{"formula": "Ce₂CoZrO₆", "sg": "No. 225", "xc": "MACE-MPA-0 (machine-learned potential)", "lowest ω_opt(Γ) (< 0 if imaginary) [1/cm]": -255.6}
{"formula": "sodium oxide", "sg": "No. 224", "xc": "PET-OMat-S (machine-learned potential)", "lowest ω_opt(Γ) (< 0 if imaginary) [1/cm]": -47.15}
{"formula": "TiNiSi₄", "sg": "No. 38", "xc": "MACE-MPA-0 (machine-learned potential)", "lowest ω_opt(Γ) (< 0 if imaginary) [1/cm]": 47.84}
{"formula": "Ag₂ClF", "sg": "No. 123", "xc": "SevenNet-l3i5 (machine-learned potential)", "lowest ω_opt(Γ) (< 0 if imaginary) [1/cm]": -52.76}
{"formula": "KYTi2O6", "sg": "Amm2", "xc": "SevenNet-0 (machine-learned potential)", "lowest ω_opt(Γ) (< 0 if imaginary) [1/cm]": -70.66}
{"formula": "Sb2SeTe2", "case": "sheet", "xc": "WC", "lowest ω_opt(Γ) (< 0 if imaginary) [1/cm]": 46.44}
{"formula": "half-Heusler lanthanum platinum bismuthide", "xc": "PET-OMat-S (machine-learned potential)", "lowest ω_opt(Γ) (< 0 if imaginary) [1/cm]": 81.71}
{"formula": "Pt₂AgZn", "sg": "No. 47", "case": "+2% biaxial strain in the (100) plane", "xc": "GGA-PBEsol", "lowest ω_opt(Γ) (< 0 if imaginary) [1/cm]": 69.10}
{"formula": "Fe₅Pt₃Ni₂", "sg": "No. 123", "xc": "SevenNet-0 (machine-learned potential)", "lowest ω_opt(Γ) (< 0 if imaginary) [1/cm]": 39.56}
{"formula": "AlOCl", "sg": "Pmmn", "case": "+1% uniaxial strain along [100]", "xc": "r²SCAN+rVV10", "lowest ω_opt(Γ) (< 0 if imaginary) [1/cm]": 131.1}
{"formula": "Li₂SbNbO₆", "sg": "No. 148", "case": "+0.75% uniaxial strain along [0001]", "xc": "MACE-MPA-0 (machine-learned potential)", "lowest ω_opt(Γ) (< 0 if imaginary) [1/cm]": 141.0}
{"formula": "ordered Sn₀.₂₅Si₀.₇₅", "sg": "No. 115", "case": "+2.25% uniaxial strain along [110], other dimensions held", "xc": "GGA-PBE", "lowest ω_opt(Γ) (< 0 if imaginary) [1/cm]": 100.5}
{"formula": "w-aluminum nitride", "measured": "electronic permittivity = 4.6, refractive index = 2.2", "xc": "r²SCAN", "lowest ω_opt(Γ) (< 0 if imaginary) [1/cm]": 249.3, "ε∞ (isotropic average)": 4.201, "mean long-wavelength refractive index": 2.050, "Δn (ne − no)": 0.046}
{"formula": "BaCd2P2", "sg": "P-3m1", "xc": "PET-OMAD-S (machine-learned potential)", "lowest ω_opt(Γ) (< 0 if imaginary) [1/cm]": 67.20}
{"formula": "CuBiPCl", "sg": "No. 156", "xc": "DFT-LDA", "lowest ω_opt(Γ) (< 0 if imaginary) [1/cm]": 41.59}
{"formula": "ordered CoGe₀.₂₅Si₀.₇₅", "sg": "No. 146", "case": "at 8 GPa", "xc": "DFT-LDA", "lowest ω_opt(Γ) (< 0 if imaginary) [1/cm]": 194.5}
{"formula": "NbSnS₄", "sg": "No. 164", "xc": "PBE+D3(BJ)", "lowest ω_opt(Γ) (< 0 if imaginary) [1/cm]": 35.01}
{"formula": "ordered GaP₀.₈Sb₀.₂", "sg": "No. 82", "xc": "GFN1-xTB (tight binding)", "lowest ω_opt(Γ) (< 0 if imaginary) [1/cm]": 74.07}
{"formula": "IrPdSi2", "sg": "Pmn21", "xc": "SevenNet-0 (machine-learned potential)", "remark": "doubtful: it relaxed to a cell whose proportions differ from the given one's by over 8%", "lowest ω_opt(Γ) (< 0 if imaginary) [1/cm]": 53.11}
{"formula": "LaBiSc₂O₆", "sg": "No. 123", "xc": "SevenNet-0 (machine-learned potential)", "lowest ω_opt(Γ) (< 0 if imaginary) [1/cm]": -204.1}
{"formula": "CuZnSn2O6", "sg": "R3", "xc": "MACE-MPA-0 (machine-learned potential)", "lowest ω_opt(Γ) (< 0 if imaginary) [1/cm]": 108.4}
{"formula": "ordered Na₀.₅Li₀.₅NbS₃", "sg": "No. 146", "xc": "GGA-PBE", "lowest ω_opt(Γ) (< 0 if imaginary) [1/cm]": 63.45}
{"formula": "NiSi", "sg": "Pmmn", "xc": "GGA-PBEsol", "lowest ω_opt(Γ) (< 0 if imaginary) [1/cm]": 179.2}
{"formula": "Ga₃Al₃NAs₅", "sg": "No. 6", "xc": "PET-MAD-S 1.6 (machine-learned potential)", "lowest ω_opt(Γ) (< 0 if imaginary) [1/cm]": 62.13}
{"formula": "ordered ZnS₀.₇₅Se₀.₂₅", "sg": "No. 156", "case": "+0.5% biaxial strain in the (11-20) plane", "xc": "GGA-PBEsol", "lowest ω_opt(Γ) (< 0 if imaginary) [1/cm]": 45.60, "ε∞ (isotropic average)": 6.356, "mean long-wavelength refractive index": 2.521}
{"formula": "ordered HfGe₀.₅Si₁.₅", "sg": "No. 5", "xc": "GGA-PBEsol", "lowest ω_opt(Γ) (< 0 if imaginary) [1/cm]": 119.4}
{"formula": "ordered GeZr₀.₅Ti₀.₅O₃", "sg": "No. 25", "xc": "DFT-LDA", "lowest ω_opt(Γ) (< 0 if imaginary) [1/cm]": -182.8}
{"formula": "TiVO4", "sg": "I-4m2", "xc": "PET-OMat-S (machine-learned potential)", "lowest ω_opt(Γ) (< 0 if imaginary) [1/cm]": 88.60}
{"formula": "ZrSi₅N₈", "sg": "No. 6", "xc": "GFN1-xTB (tight binding)", "lowest ω_opt(Γ) (< 0 if imaginary) [1/cm]": 65.02}
{"formula": "Sr2TiPbO6", "sg": "Fm-3m", "xc": "GGA-PBEsol", "lowest ω_opt(Γ) (< 0 if imaginary) [1/cm]": -173.0, "ε∞ (isotropic average)": 5.581}
{"formula": "potassium hexafluorotitanate", "sg": "No. 164", "xc": "r²SCAN", "lowest ω_opt(Γ) (< 0 if imaginary) [1/cm]": 60.06}
{"formula": "Sr₂CuAsO₆", "sg": "No. 225", "xc": "SevenNet-0 (machine-learned potential)", "lowest ω_opt(Γ) (< 0 if imaginary) [1/cm]": -79.78}